Calculated properties

Task: estimate the r2SCAN result for AlSi₃₁ [I4̄3m].
Answer: bulk modulus B0 94 GPa